Computed values

the sublimation 2 ZrCl4(s) → Zr2Cl8(g), chain structure, space group P2/c, 2 formula units per primitive cell by rev-vdW-DF2 (remark: this method missed its lab check on differences between like compounds; this functional's sublimation energies depend on the pseudopotentials) => static-lattice sublimation energy 166.6 kJ mol⁻¹, ΔH<sub>sub</sub>(298 K) 161.9 kJ mol⁻¹
solid Cu4(C3H5O2)3(O2CCF3) (C3H5O2 has SMILES CCC(=O)[O-]), molecular crystal, P-1, Z = 2 (primitive cell), ordered model of the disordered structure by rev-vdW-DF2 (remark: this method missed its lab check on differences between like compounds; this functional's sublimation energies depend on the pseudopotentials) => static-lattice sublimation energy 171.8 kJ mol⁻¹, enthalpy of sublimation at 298 K, estimated as the static sublimation energy minus 2RT 166.8 kJ mol⁻¹, rigid-molecule static sublimation energy (in-crystal molecular geometry) 185.6 kJ mol⁻¹, negative of the intramolecular strain energy in the crystal -13.8 kJ mol⁻¹
solid phase of Mn(CO)5H, molecular crystal in the C2/c structure, primitive cell of 4 formula units by rev-vdW-DF2 (remark: this method missed its lab check on differences between like compounds; this functional's sublimation energies depend on the pseudopotentials) => static-lattice sublimation energy 58.5 kJ mol⁻¹, ΔH<sub>sub</sub>(298 K) 53.8 kJ mol⁻¹, rigid-molecule static sublimation energy (in-crystal molecular geometry) 59.1 kJ mol⁻¹, negative of the intramolecular strain energy in the crystal -0.6 kJ mol⁻¹
solid Zn(C7H9N)2(C5H9OS)2 (C7H9N has SMILES Cc1cncc(C)c1, C5H9OS has SMILES CC(C)(C)C(=O)[S-]), molecular crystal, P-1, Z = 2 (primitive cell), ordered model of the disordered structure by r²SCAN+rVV10//rev-vdW-DF2 (remark: the same calculation in rev-vdW-DF2 missed its lab check on differences between like compounds) => static-lattice sublimation energy 197.7 kJ mol⁻¹, enthalpy of sublimation at 298 K, estimated as the static sublimation energy minus 2RT 192.7 kJ mol⁻¹
solid Mn(C5H4tBu)2, molecular crystal, space group P21/c, 2 formula units per primitive cell by r²SCAN-D4//rev-vdW-DF2 (remark: the same calculation in rev-vdW-DF2 missed its lab check on differences between like compounds) => static-lattice sublimation energy 97.1 kJ mol⁻¹, enthalpy of sublimation at 298 K, estimated as the static sublimation energy minus 2RT 92.2 kJ mol⁻¹, D4 vdW part of the vibrationless sublimation energy 69.4 kJ mol⁻¹
the sublimation 1/2 Zn2(C7H14NS2)4(s) → ZnC14H28N2S4(g) (C7H14NS2 has SMILES CCCCCCNC(=S)[S-]), molecular crystal, space group P-1, 1 formula unit per primitive cell by r²SCAN+rVV10//rev-vdW-DF2 (remark: the same calculation in rev-vdW-DF2 missed its lab check on differences between like compounds) => static-lattice sublimation energy 227.8 kJ mol⁻¹, enthalpy of sublimation at 298 K, estimated as the static sublimation energy minus 2RT 222.9 kJ mol⁻¹
solid Ru(C5H3BrI)(C5H5) (C5H3BrI has SMILES Brc1c[cH-]cc1I), molecular crystal, space group P212121, 4 formula units per primitive cell, hypothetical packing copied from the Fe analogue by rev-vdW-DF2 (remark: this method missed its lab check on differences between like compounds; this functional's sublimation energies depend on the pseudopotentials) => static-lattice sublimation energy 104.2 kJ mol⁻¹, ΔH<sub>sub</sub>(298 K) 99.4 kJ mol⁻¹, rigid-molecule static sublimation energy (in-crystal molecular geometry) 106.2 kJ mol⁻¹, negative of the intramolecular strain energy in the crystal -2.0 kJ mol⁻¹
solid Ga(C3H9As)Br3 (C3H9As has SMILES C[As](C)C), molecular solid, space group: P21/m, formula units per primitive cell: 2 by rev-vdW-DF2 (remark: this method missed its lab check on differences between like compounds; this functional's sublimation energies depend on the pseudopotentials) => static-lattice sublimation energy 114.8 kJ mol⁻¹, ΔH<sub>sub</sub>(298 K) 110.5 kJ mol⁻¹, rigid-molecule static sublimation energy (in-crystal molecular geometry) 130.0 kJ mol⁻¹, negative of the intramolecular strain energy in the crystal -15.2 kJ mol⁻¹
solid Sn(C14H22N2), molecular crystal, space group Cmcm, 2 formula units per primitive cell by r²SCAN+rVV10//rev-vdW-DF2 (remark: the same calculation in rev-vdW-DF2 missed its lab check on differences between like compounds) => static-lattice sublimation energy 118.1 kJ mol⁻¹, ΔH<sub>sub</sub>(298 K) 115.1 kJ mol⁻¹
conversion 2 WSF<sub>4</sub> (solid) → W<sub>2</sub>F<sub>8</sub>S<sub>2</sub> (gas), chain structure, space group Pca21, 8 formula units per primitive cell by r²SCAN-D4//rev-vdW-DF2 (remark: the same calculation in rev-vdW-DF2 missed its lab check on differences between like compounds) => static-lattice sublimation energy 95.4 kJ mol⁻¹, ΔH<sub>sub</sub>(298 K) 90.8 kJ mol⁻¹
solid Mo(C4H6)(C5H5)(allyl) (C4H6 has SMILES C=CC=C), molecular solid, space group: P21/c, formula units per primitive cell: 4 by PBE0-D4//rev-vdW-DF2 (remark: the same calculation in rev-vdW-DF2 missed its lab check on differences between like compounds) => static-lattice sublimation energy 89.7 kJ mol⁻¹, enthalpy of sublimation at 298 K, estimated as the static sublimation energy minus 2RT 84.8 kJ mol⁻¹, D4 vdW part of the vibrationless sublimation energy 94.4 kJ mol⁻¹
Au(PF<sub>3</sub>)Cl crystal, 4 formula units per primitive unit cell of the Pnma molecular crystal by r²SCAN-D4//rev-vdW-DF2 (remark: the same calculation in rev-vdW-DF2 missed its lab check on differences between like compounds) => static-lattice sublimation energy 89.0 kJ mol⁻¹, ΔH<sub>sub</sub>(298 K) 84.2 kJ mol⁻¹, D4 vdW part of the vibrationless sublimation energy 32.5 kJ mol⁻¹
the sublimation 1/4 Ir4F20(s) → IrF5(g), molecular crystal, space group P21/c, 2 formula units per primitive cell, hypothetical packing copied from the Rh analogue by r²SCAN+rVV10//rev-vdW-DF2 (remark: the same calculation in rev-vdW-DF2 missed its lab check on differences between like compounds) => static-lattice sublimation energy 195.3 kJ mol⁻¹, ΔH<sub>sub</sub>(298 K) 189.9 kJ mol⁻¹
solid Si12H12O18 (SMILES O1[SiH]2O[SiH]3O[SiH]4O[SiH]1O[SiH]1O[SiH](O2)O[SiH]2O[SiH]5O[SiH](O[SiH](O2)O3)O[SiH](O[SiH](O5)O1)O4), molecular crystal, space group Pbca, 8 formula units per primitive cell by rev-vdW-DF2 (remark: this method missed its lab check on differences between like compounds; this functional's sublimation energies depend on the pseudopotentials) => static-lattice sublimation energy 138.4 kJ mol⁻¹, enthalpy of sublimation at 298 K, estimated as the static sublimation energy minus 2RT 133.4 kJ mol⁻¹, rigid-molecule static sublimation energy (in-crystal molecular geometry) 144.5 kJ mol⁻¹, negative of the intramolecular strain energy in the crystal -6.1 kJ mol⁻¹
SiCl<sub>4</sub> crystal, hypothetical molecular crystal, P21/c, primitive cell containing 4 f.u., structure prototype: the Ge analog by r²SCAN-D4//rev-vdW-DF2 (remark: the same calculation in rev-vdW-DF2 missed its lab check on differences between like compounds) => static-lattice sublimation energy 44.1 kJ mol⁻¹, ΔH<sub>sub</sub>(298 K) 39.1 kJ mol⁻¹, D4 vdW part of the vibrationless sublimation energy 30.6 kJ mol⁻¹
sublimation 1/2 Al2(C4H10NO)2(Me)4(s) → AlC6H16NO(g) (C4H10NO has SMILES CNCCC[O-]), molecular solid, space group: P21/c, formula units per primitive cell: 2 by r²SCAN+rVV10//rev-vdW-DF2 (remark: the same calculation in rev-vdW-DF2 missed its lab check on differences between like compounds) => static-lattice sublimation energy 132.6 kJ mol⁻¹, ΔH<sub>sub</sub>(298 K) 126.1 kJ mol⁻¹
solid Mo(C12H18)(CO)3 (C12H18 has SMILES Cc1c(C)c(C)c(C)c(C)c1C), molecular crystal, space group Pbca, 8 formula units per primitive cell, hypothetical packing copied from the Cr analogue by r²SCAN+rVV10//rev-vdW-DF2 (remark: the same calculation in rev-vdW-DF2 missed its lab check on differences between like compounds) => static-lattice sublimation energy 138.5 kJ mol⁻¹, enthalpy of sublimation at 298 K, estimated as the static sublimation energy minus 2RT 133.5 kJ mol⁻¹
solid Ti(C9H15N2)(C5H4tBu)Cl2 (C9H15N2 has SMILES CC(C)c1cc(C(C)C)[n-]n1), molecular solid, space group: C2/c, formula units per primitive cell: 4 by r²SCAN+rVV10//rev-vdW-DF2 (remark: the same calculation in rev-vdW-DF2 missed its lab check on differences between like compounds) => static-lattice sublimation energy 141.3 kJ mol⁻¹, enthalpy of sublimation at 298 K, estimated as the static sublimation energy minus 2RT 136.3 kJ mol⁻¹
solid Ru(C12H13)(C5Me5) (C12H13 has SMILES CC1(C)C=CC=C2C=CC=C[C-]21), molecular solid, space group: P21/c, formula units per primitive cell: 4 by rev-vdW-DF2 (remark: this method missed its lab check on differences between like compounds; this functional's sublimation energies depend on the pseudopotentials) => static-lattice sublimation energy 115.1 kJ mol⁻¹, enthalpy of sublimation at 298 K, estimated as the static sublimation energy minus 2RT 110.1 kJ mol⁻¹, rigid-molecule static sublimation energy (in-crystal molecular geometry) 119.3 kJ mol⁻¹, negative of the intramolecular strain energy in the crystal -4.2 kJ mol⁻¹
solid In(C11H24N3)3 (C11H24N3 has SMILES CCN(CC)C(=NC(C)C)[N-]C(C)C), molecular solid, space group: C2/c, formula units per primitive cell: 2 by r²SCAN-D4//rev-vdW-DF2 (remark: the same calculation in rev-vdW-DF2 missed its lab check on differences between like compounds) => static-lattice sublimation energy 142.4 kJ mol⁻¹, enthalpy of sublimation at 298 K, estimated as the static sublimation energy minus 2RT 137.5 kJ mol⁻¹, D4 vdW part of the vibrationless sublimation energy 108.3 kJ mol⁻¹
solid C6H16F4N2Si (SMILES C[N+]1(C)CC[N+](C)(C)[Si-2]1(F)(F)(F)F), molecular solid, space group P21, 2 formula units in the primitive cell by r²SCAN+rVV10//rev-vdW-DF2 (remark: the same calculation in rev-vdW-DF2 missed its lab check on differences between like compounds) => static-lattice sublimation energy 137.2 kJ mol⁻¹, ΔH<sub>sub</sub>(298 K) 130.6 kJ mol⁻¹
solid Mo(C2HF2N)(CO)5 (C2HF2N has SMILES [C-]#[N+]C(F)F), hypothetical molecular crystal, P-1, primitive cell containing 2 f.u., structure prototype: the Cr analog by PBE0-D4//rev-vdW-DF2 (remark: the same calculation in rev-vdW-DF2 missed its lab check on differences between like compounds) => static-lattice sublimation energy 86.3 kJ mol⁻¹, ΔH<sub>sub</sub>(298 K) 80.5 kJ mol⁻¹, D4 vdW part of the vibrationless sublimation energy 90.3 kJ mol⁻¹
solid Ni(C14H23)2 (C14H23 has SMILES CC(C)c1cc(C(C)C)c(C(C)C)[cH-]1), molecular crystal, sp. gr. P-1, Z(primitive) = 1 by r²SCAN-D4//rev-vdW-DF2 (remark: the same calculation in rev-vdW-DF2 missed its lab check on differences between like compounds) => static-lattice sublimation energy 125.4 kJ mol⁻¹, ΔH<sub>sub</sub>(298 K) 122.4 kJ mol⁻¹, D4 vdW part of the vibrationless sublimation energy 94.8 kJ mol⁻¹
solid Nb(acac)(OMe)4, molecular crystal, space group Pbca, 8 formula units per primitive cell, hypothetical packing copied from the Ta analogue by rev-vdW-DF2 (remark: this method missed its lab check on differences between like compounds; this functional's sublimation energies depend on the pseudopotentials) => static-lattice sublimation energy 124.7 kJ mol⁻¹, enthalpy of sublimation at 298 K, estimated as the static sublimation energy minus 2RT 119.7 kJ mol⁻¹, rigid-molecule static sublimation energy (in-crystal molecular geometry) 130.9 kJ mol⁻¹, negative of the intramolecular strain energy in the crystal -6.2 kJ mol⁻¹